DFT results

When VMgSiO5 (space group P1, #1) is calculated with r²SCAN+U and HSE06 (remark: signs depend on the cell's orientation), the piezoelectric coefficient d21 is 0.1 pC/N, the piezoelectric coefficient d22 is 2.7 pC/N, the piezoelectric coefficient d23 is -1.9 pC/N, the piezoelectric coefficient d24 is 1.1 pC/N, the piezoelectric coefficient d25 is 0.3 pC/N and the piezoelectric coefficient d26 is 7.5 pC/N.

We ran r²SCAN+U and HSE06 on Cr2FeSeS3 (space group Cm, #8) (remark: signs depend on the cell's orientation) and found that its piezoelectric coefficient d11 is 1.2 pC/N, its piezoelectric coefficient d12 is 0.2 pC/N, its piezoelectric coefficient d13 is -1.1 pC/N, its piezoelectric coefficient d15 is -0.3 pC/N, its piezoelectric coefficient d24 is -0.2 pC/N and its piezoelectric coefficient d26 is -5.3 pC/N.

We ran r²SCAN+rVV10 and r²SCAN on GaMgAgTe3 (space group Cm, #8) (remark: signs depend on the cell's orientation) and found that its piezoelectric coefficient d31 is 1.2 pC/N, its piezoelectric coefficient d32 is 0.5 pC/N, its piezoelectric coefficient d33 is -2.1 pC/N and its piezoelectric coefficient d35 is -1.4 pC/N.

When SnCdAg2SeS3 (space group Cm, #8) is calculated with r²SCAN+rVV10 and r²SCAN (remark: signs depend on the cell's orientation), the piezoelectric coefficient d11 is 0.7 pC/N, the piezoelectric coefficient d12 is 0.6 pC/N, the piezoelectric coefficient d13 is -0.9 pC/N, the piezoelectric coefficient d15 is 21.1 pC/N, the piezoelectric coefficient d24 is -17.6 pC/N and the piezoelectric coefficient d26 is -2.8 pC/N.

When ZnCa3O4 (space group Pmn2_1, #31) is calculated with r2SCAN (remark: signs depend on the cell's orientation), the piezoelectric coefficient d15 is 1.2 pC/N, the piezoelectric coefficient d24 is 1.1 pC/N, the piezoelectric coefficient d31 is 4.4 pC/N, the piezoelectric coefficient d32 is 3.8 pC/N and the piezoelectric coefficient d33 is -15.1 pC/N.

When CoTi3Sn2P6O24 (space group P1, #1) is calculated with r²SCAN+U and HSE06 (remark: signs depend on the cell's orientation), the piezoelectric coefficient d21 is 0.6 pC/N, the piezoelectric coefficient d22 is -0.5 pC/N, the piezoelectric coefficient d23 is 0.0 pC/N, the piezoelectric coefficient d24 is -5.4 pC/N, the piezoelectric coefficient d25 is -0.3 pC/N and the piezoelectric coefficient d26 is -0.3 pC/N.

We ran r2SCAN on CaCO3 (space group P321) (remark: signs depend on the cell's orientation) and found that its piezoelectric coefficient d11 is 4.9 pC/N and its piezoelectric coefficient d14 is -17.4 pC/N.

We ran r²SCAN+rVV10 and r²SCAN on ordered In0.25Ga0.75Se (space group P6_3mc, #186) (remark: signs depend on the cell's orientation) and found that its piezoelectric coefficient d15 is 0.4 pC/N, its piezoelectric coefficient d31 is -0.3 pC/N and its piezoelectric coefficient d33 is -0.9 pC/N.

We ran r2SCAN on GaAl2(PO4)3 (space group C2) (remark: signs depend on the cell's orientation) and found that its piezoelectric coefficient d14 is 0.7 pC/N, its piezoelectric coefficient d16 is 8.3 pC/N, its piezoelectric coefficient d21 is 3.6 pC/N, its piezoelectric coefficient d22 is -3.1 pC/N, its piezoelectric coefficient d23 is -0.5 pC/N and its piezoelectric coefficient d25 is 1.2 pC/N.

When Mn4MgO8 (space group Pc, #7) is calculated with r²SCAN+U and HSE06 (remark: signs depend on the cell's orientation), the piezoelectric coefficient d11 is 0.1 pC/N, the piezoelectric coefficient d12 is -1.2 pC/N, the piezoelectric coefficient d13 is 0.5 pC/N, the piezoelectric coefficient d15 is 1.6 pC/N, the piezoelectric coefficient d24 is -1.9 pC/N and the piezoelectric coefficient d26 is -0.8 pC/N.

When FeTiO3 (space group P1) is calculated with r²SCAN+U and HSE06 (remark: signs depend on the cell's orientation), the piezoelectric coefficient d31 is -0.2 pC/N, the piezoelectric coefficient d32 is 0.3 pC/N, the piezoelectric coefficient d33 is -0.3 pC/N, the piezoelectric coefficient d34 is 2.0 pC/N, the piezoelectric coefficient d35 is 3.1 pC/N and the piezoelectric coefficient d36 is 1.1 pC/N.

When Al9CrO12(BO3)2 (space group P1) is calculated with r²SCAN+U and HSE06 (remark: signs depend on the cell's orientation), the piezoelectric coefficient d11 is 0.1 pC/N, the piezoelectric coefficient d12 is -0.1 pC/N, the piezoelectric coefficient d13 is 0.0 pC/N, the piezoelectric coefficient d14 is -0.1 pC/N, the piezoelectric coefficient d15 is 0.2 pC/N and the piezoelectric coefficient d16 is 0.3 pC/N.

We ran r2SCAN on InAlP2 (space group P-4m2) (remark: signs depend on the cell's orientation) and found that its piezoelectric coefficient d15 is -0.3 pC/N and its piezoelectric coefficient d31 is -0.3 pC/N.

We ran r2SCAN on AgB3O5 (space group Pna2_1, #33) (remark: signs depend on the cell's orientation) and found that its piezoelectric coefficient d15 is 0.2 pC/N, its piezoelectric coefficient d24 is 2.6 pC/N, its piezoelectric coefficient d31 is -2.7 pC/N, its piezoelectric coefficient d32 is 3.4 pC/N and its piezoelectric coefficient d33 is -1.7 pC/N.

When Cr4InAgSe8 (space group F-43m, #216) is calculated with r²SCAN and HSE06 (remark: signs depend on the cell's orientation), the piezoelectric coefficient d14 is -0.5 pC/N.

We ran r2SCAN on Y3ScO6 (space group Cmc21) (remark: signs depend on the cell's orientation) and found that its piezoelectric coefficient d15 is 1.2 pC/N, its piezoelectric coefficient d24 is 6.7 pC/N, its piezoelectric coefficient d31 is -1.4 pC/N, its piezoelectric coefficient d32 is 1.4 pC/N and its piezoelectric coefficient d33 is -0.5 pC/N.

When LaSrPS (space group R3m, #160) is calculated with r²SCAN+rVV10 and r²SCAN (remark: signs depend on the cell's orientation), the piezoelectric coefficient d15 is -4.1 pC/N, the piezoelectric coefficient d22 is 1.3 pC/N, the piezoelectric coefficient d31 is -0.1 pC/N and the piezoelectric coefficient d33 is 0.1 pC/N.

When ordered Mg0.5Cd0.5O (space group Cm, #8) is calculated with r2SCAN (remark: signs depend on the cell's orientation), the piezoelectric coefficient d31 is -3.0 pC/N, the piezoelectric coefficient d32 is 6.2 pC/N, the piezoelectric coefficient d33 is -2.4 pC/N and the piezoelectric coefficient d35 is 10.1 pC/N.

When Cd2MgTe3 (space group Cc, #9) is calculated with r²SCAN+rVV10 and r²SCAN (remark: signs depend on the cell's orientation), the piezoelectric coefficient d31 is 1.7 pC/N, the piezoelectric coefficient d32 is 1.7 pC/N, the piezoelectric coefficient d33 is -3.4 pC/N and the piezoelectric coefficient d35 is 0.1 pC/N.

We ran r²SCAN+rVV10 and r²SCAN on TaAu3Te4 (space group P-43m, #215) (remark: signs depend on the cell's orientation) and found that its piezoelectric coefficient d14 is -9.2 pC/N.

When C3H5CdNO2S (space group P2_12_12_1, #19) is calculated with r²SCAN+rVV10 and r²SCAN (remark: signs depend on the cell's orientation), the piezoelectric coefficient d14 is 7.1 pC/N, the piezoelectric coefficient d25 is -1.0 pC/N and the piezoelectric coefficient d36 is 2.1 pC/N.

We ran r²SCAN+rVV10 and r²SCAN on In2Li2GeSe6 (space group Cc, #9) (remark: signs depend on the cell's orientation) and found that its piezoelectric coefficient d11 is 7.5 pC/N, its piezoelectric coefficient d12 is -4.9 pC/N, its piezoelectric coefficient d13 is 0.1 pC/N, its piezoelectric coefficient d15 is 7.2 pC/N, its piezoelectric coefficient d24 is 9.7 pC/N and its piezoelectric coefficient d26 is -8.4 pC/N.

When BiMgSr2Sb (space group Cmc2_1, #36) is calculated with r²SCAN+rVV10 and r²SCAN (remark: signs depend on the cell's orientation), the piezoelectric coefficient d15 is -1.2 pC/N, the piezoelectric coefficient d24 is -10.4 pC/N, the piezoelectric coefficient d31 is -5.3 pC/N, the piezoelectric coefficient d32 is -20.7 pC/N and the piezoelectric coefficient d33 is 40.8 pC/N.

When In4HgP4S (space group R3m, #160) is calculated with r²SCAN+rVV10 and r²SCAN (remark: signs depend on the cell's orientation), the piezoelectric coefficient d15 is -2.6 pC/N, the piezoelectric coefficient d22 is -0.6 pC/N, the piezoelectric coefficient d31 is -0.5 pC/N and the piezoelectric coefficient d33 is 2.4 pC/N.